DFT results

Crystal & Space group & Case & Method & Remark & Result \\
\hline
ZrO2 in space group Pca2₁ (No. 29) & - & ε_biax = +2%, (111) film, monodomain, axes: 1 long, 3 along P (P = 0 in fluorite) & DFT (r2SCAN) & not checked against measurements & piezoelectric stress constant e33 -1.57 C/m²; piezoelectric stress constant e31 -3.05 C/m²; piezoelectric stress constant e32 -2.22 C/m²; piezoelectric stress constant e15 -0.49 C/m²; piezoelectric stress constant e24 0.75 C/m² \\
orthorhombic TiSi2 & No. 70 & Mo impurity, rich conditions defined by equilibrium with the elemental solids or by vacancy formation energies falling to zero, other intermetallic or compound phases disregarded & RPBE on r²SCAN geometries & the same calculation in r2SCAN missed its lab check & activation energy for Ti-vacancy-mediated diffusion at equilibrium under Ti-rich conditions, referenced to the most stable site 8.55 eV; Q (V_Ti mechanism, equilibrium, Si-rich, from the most stable site) 7.00 eV \\
Si-I & - & B(Si)–Ga(Si) complex, lowest-energy configuration for each charge state & hybrid DFT (HSE06) & the spin is unsure & relaxation volume ΔV_rel of the 0 charge state -6.6 Å³; slope of the defect formation energy versus biaxial strain in the (001) plane (tensile positive) for charge state 0 51 meV/%; lowest slope of formation energy vs. tensile strain among defect orientations, uniaxial stress along [110], charge 0 8 meV/%; dE_f/dε for uniaxial stress ∥ [110] (ε > 0 in tension, q = 0, max. over orientations) 39 meV/% \\
gas-phase reaction Mo(CH2CHCH2)4 → Mo(CH2CHCH2)2(CH2CHCH) + CH3CHCH2 & - & - & ωB97M-V//PBE0-D3(BJ) & not checked against measurements & Δ_rH(298 K) 158.7 kJ/mol \\
α-cristobalite SiO2(101) with 4.9 single silanols per nm² & - & etch step (*O)3Si(OH) + FNO(g) → (*O)3SiF + OH(NO)(g) (FNO replacing OH), 1.63 nm² cell & transition-state theory on rev-vdW-DF2//r²SCAN+rVV10 & r2SCAN+rVV10 missed its lab check on barriers; a lower path may exist & log10 of the reaction rate per free site (s⁻¹) from the gas at 1 Torr and 25 °C -4.0; log10 of the reaction rate per free site (s⁻¹) from the gas at 1 Torr and 250 °C -2.0; log10 of the reaction rate per free site (s⁻¹) from the gas at 1 Torr and 600 °C -0.7; lg(k/s⁻¹) at 25 °C, reactant already adsorbed 0.9; lg(k/s⁻¹) at 250 °C, reactant already adsorbed 5.5; lg(k/s⁻¹) at 600 °C, reactant already adsorbed 8.0 \\
asymmetric 61.9° grain boundary (1 -5 5)/(-7 -1 1) (Σ17) in fcc Cu & - & - & DFT (r2SCAN) & - & radius of the largest empty sphere, measured to the nearest nucleus 2.08 Å \\
NiAl & Pm-3m & Cr on Ni's site & DFT (PBEsol) & not checked against measurements & E_f − E_f,min for Cr sites, Ni-rich limit bounded by zero native defect formation energy 1.13 eV; E_f − E_f,min for Cr sites, Al-rich limit bounded by zero native defect formation energy 0.00 eV; relative formation energy of Cr (most stable site = 0) at chemical potentials midway between the two limits 0.14 eV \\
amorphous phase of InGaZnO4 (3 K/ps quench) & - & O atom (bonded to 1 In, 1 Ga and 1 Zn; 2.37 Å from the defect) at interstitial H (charge +1; as a hydroxyl; nearest metals Zn at 2.5 Å, Zn at 2.6 Å, In at 2.7 Å, Zn at 2.9 Å and Zn at 3.0 Å) & HSE06 on r²SCAN geometries & such values missed their lab check; a learned potential made the glass & ¹⁷O C_Q 4.08 MHz \\
substitutional F on the O site in amorphous In-Ga-O (In:Ga = 2:1) & - & at an O site with original bond lengths of 1.87 and 1.92 Å (Ga–O) and 2.24 Å (In–O), E_F at the CBM, relative to ½F2 and ½O2 & HSE06 (relaxed in HSE06) & a learned potential made the glass; not checked against measurements; one site in one model; may include the glass's own relaxation & defect formation energy, q = +1 -1.41 eV \\
non-crystalline Ga-Zn oxide of metal composition Ga:Zn = 1:5 & - & Ga atom (bonded to 4 O; 3.00 Å from the defect) at interstitial H (charge +1; as a hydroxyl; nearest metals Zn at 2.4 Å, Zn at 2.6 Å, Zn at 2.6 Å, Zn at 3.0 Å and Ga at 3.0 Å) & DFT (r2SCAN) & such values missed their lab check; a learned potential made the glass & ⁷¹Ga C_Q -22.4 MHz; EFG asymmetry parameter η 0.28 \\
gaseous In(vinyl)⁺ & - & doublet, cation of: vinylindium & ωB97X-D3(BJ) & - & In partial atomic charge (Hirshfeld) 0.82 e; total Hirshfeld charge on the vinyl (C2H3) moiety 0.18 e; Hirshfeld atomic spin population of indium 0.45; Hirshfeld spin density on the vinyl ligand 0.56 \\
a-Ta2O5 with a surface OH coverage of 4.7 per nm² & - & reaction MoCl5 → MoCl4* + Cl* at a full inhibitor layer of acetic acid (bound by AcOH + OH* → C2H3O2* + H2O; 3.9 per nm²), lateral cell area: 1.27 nm² & optB88-vdW//r²SCAN+rVV10 & not checked against measurements; one patch of a glass that a learned potential made; the reference layer relaxed to a lower form; the slab has a lower form & ΔE_rxn (separated reactants → adsorbed products) -0.93 eV \\